1. gaseous InI2, name: indium diiodide: ωB97M-V//ωB97X-D3(BJ) I 5p contribution to the orbital occupied by the extra electron at the optimized anion geometry 49 %, In 5s contribution to the orbital occupied by the extra electron at the optimized anion geometry 34 %, In 5p contribution to the orbital occupied by the extra electron at the optimized anion geometry 14 %, root-mean-square (RMS) radius of the orbital occupied by the extra electron in the geometry-optimized anion 2.6 Å
2. gaseous GeMeI3, name: triiodo(methyl)germane: ωB97M-V//ωB97X-D3(BJ) I 5p contribution to the orbital occupied by the extra electron at the optimized anion geometry 55 %, Ge 4s contribution to the orbital occupied by the extra electron at the optimized anion geometry 25 %, Ge 4p contribution to the orbital occupied by the extra electron at the optimized anion geometry 12 %, root-mean-square (RMS) radius of the orbital occupied by the extra electron in the geometry-optimized anion 2.8 Å
3. gaseous SiCl3I, name: trichloroiodosilane: ωB97M-V//ωB97X-D3(BJ) I 5p contribution to the orbital occupied by the extra electron at the optimized anion geometry 30 %, Si 3s contribution to the orbital occupied by the extra electron at the optimized anion geometry 29 %, Cl 3p contribution to the orbital occupied by the extra electron at the optimized anion geometry 20 %, Si 3p contribution to the orbital occupied by the extra electron at the optimized anion geometry 16 %, root-mean-square (RMS) radius of the orbital occupied by the extra electron in the geometry-optimized anion 2.4 Å
4. gaseous BFI, name: fluoroiodoboron: ωB97M-V//ωB97X-D3(BJ) I 5p contribution to the orbital occupied by the extra electron at the optimized anion geometry 67 %, B 2s contribution to the orbital occupied by the extra electron at the optimized anion geometry 16 %, B 2p contribution to the orbital occupied by the extra electron at the optimized anion geometry 12 %, root-mean-square (RMS) radius of the orbital occupied by the extra electron in the geometry-optimized anion 2.1 Å
5. gaseous GeCl2I, name: dichloroiodogermyl radical: ωB97M-V//ωB97X-D3(BJ) I 5p contribution to the orbital occupied by the extra electron at the optimized anion geometry 34 %, Cl 3p contribution to the orbital occupied by the extra electron at the optimized anion geometry 23 %, Ge 4s contribution to the orbital occupied by the extra electron at the optimized anion geometry 21 %, Ge 4p contribution to the orbital occupied by the extra electron at the optimized anion geometry 20 %, root-mean-square (RMS) radius of the orbital occupied by the extra electron in the geometry-optimized anion 2.3 Å
6. gaseous SnMe2I2, name: diiododimethyltin: ωB97M-V//ωB97X-D3(BJ) I 5p contribution to the orbital occupied by the extra electron at the optimized anion geometry 36 %, Sn 5p contribution to the orbital occupied by the extra electron at the optimized anion geometry 30 %, Sn 5s contribution to the orbital occupied by the extra electron at the optimized anion geometry 22 %, C 2p contribution to the orbital occupied by the extra electron at the optimized anion geometry 7 %, root-mean-square (RMS) radius of the orbital occupied by the extra electron in the geometry-optimized anion 2.6 Å
7. gaseous SiI(NMe2)2, name: bis(dimethylamido)iodosilicon: ωB97M-V//ωB97X-D3(BJ) I 5p contribution to the orbital occupied by the extra electron at the optimized anion geometry 32 %, Si 3p contribution to the orbital occupied by the extra electron at the optimized anion geometry 28 %, Si 3s contribution to the orbital occupied by the extra electron at the optimized anion geometry 19 %, N 2p contribution to the orbital occupied by the extra electron at the optimized anion geometry 13 %, root-mean-square (RMS) radius of the orbital occupied by the extra electron in the geometry-optimized anion 2.3 Å
8. gaseous IF, name: iodine monofluoride: ωB97M-V//ωB97X-D3(BJ) I 5p contribution to the orbital occupied by the extra electron at the optimized anion geometry 70 %, F 2p contribution to the orbital occupied by the extra electron at the optimized anion geometry 25 %, root-mean-square (RMS) radius of the orbital occupied by the extra electron in the geometry-optimized anion 1.8 Å
9. gaseous GeF3I, name: trifluoroiodogermane: ωB97M-V//ωB97X-D3(BJ) I 5p contribution to the orbital occupied by the extra electron at the optimized anion geometry 39 %, Ge 4s contribution to the orbital occupied by the extra electron at the optimized anion geometry 32 %, F 2p contribution to the orbital occupied by the extra electron at the optimized anion geometry 15 %, Ge 4p contribution to the orbital occupied by the extra electron at the optimized anion geometry 9 %, root-mean-square (RMS) radius of the orbital occupied by the extra electron in the geometry-optimized anion 2.2 Å
10. gaseous SnClI2, name: chlorodiiodotin: ωB97M-V//ωB97X-D3(BJ) I 5p contribution to the orbital occupied by the extra electron at the optimized anion geometry 44 %, Sn 5s contribution to the orbital occupied by the extra electron at the optimized anion geometry 23 %, Sn 5p contribution to the orbital occupied by the extra electron at the optimized anion geometry 21 %, Cl 3p contribution to the orbital occupied by the extra electron at the optimized anion geometry 9 %, root-mean-square (RMS) radius of the orbital occupied by the extra electron in the geometry-optimized anion 2.5 Å
11. gaseous [InI3]2, name: indium triiodide dimer: ωB97M-V//ωB97X-D3(BJ) I 5p contribution to the orbital occupied by the extra electron at the optimized anion geometry 45 %, In 5s contribution to the orbital occupied by the extra electron at the optimized anion geometry 38 %, In 5p contribution to the orbital occupied by the extra electron at the optimized anion geometry 13 %, share of the attached electron's orbital in the relaxed anion not accounted for by the isolated atoms' occupied shells 4 %, root-mean-square (RMS) radius of the orbital occupied by the extra electron in the geometry-optimized anion 2.7 Å
12. gaseous IF4, name: iodine tetrafluoride: ωB97M-V//ωB97X-D3(BJ) I 5p contribution to the orbital occupied by the extra electron at the optimized anion geometry 66 %, F 2p contribution to the orbital occupied by the extra electron at the optimized anion geometry 32 %, root-mean-square (RMS) radius of the orbital occupied by the extra electron in the geometry-optimized anion 1.6 Å
13. gaseous SiBr2I2, name: dibromodiiodosilane: ωB97M-V//ωB97X-D3(BJ) I 5p contribution to the orbital occupied by the extra electron at the optimized anion geometry 46 %, Si 3s contribution to the orbital occupied by the extra electron at the optimized anion geometry 28 %, Si 3p contribution to the orbital occupied by the extra electron at the optimized anion geometry 12 %, Br 4p contribution to the orbital occupied by the extra electron at the optimized anion geometry 9 %, root-mean-square (RMS) radius of the orbital occupied by the extra electron in the geometry-optimized anion 2.7 Å
14. gaseous PbI4, name: lead tetraiodide: ωB97M-V//ωB97X-D3(BJ) I 5p contribution to the orbital occupied by the extra electron at the optimized anion geometry 72 %, Pb 6s contribution to the orbital occupied by the extra electron at the optimized anion geometry 26 %, root-mean-square (RMS) radius of the orbital occupied by the extra electron in the geometry-optimized anion 3.1 Å